Hf6Fe5Ir (space group Cmmm) by r²SCAN → magnetic moment per atom 0.00 μB/atom
MgY<sub>4</sub> (space group I4/mmm) by r²SCAN → magnetic moment per atom 0.24 μB/atom
Fe<sub>2</sub>NbTa (space group Fm-3m) by r²SCAN → magnetic moment per atom 0.51 μB/atom
Ga<sub>3</sub>CoTi<sub>4</sub> (space group P4/mmm) by r²SCAN → magnetic moment per atom 0.00 μB/atom
Mn<sub>5</sub>LiCl<sub>12</sub> (space group C2/m) by r2SCAN+U+rVV10 → magnetic moment per atom 1.33 μB/atom
Zn<sub>8</sub>Co<sub>4</sub>Zr (space group I4/mmm) by r²SCAN → magnetic moment per atom 0.47 μB/atom
Np<sub>2</sub>Fr<sub>2</sub>S<sub>5</sub> (space group Cmce) by r2SCAN+rVV10 → magnetic moment per atom 0.67 μB/atom
NaLi2MnH6 (space group R3) by r²SCAN → magnetic moment per atom 0.20 μB/atom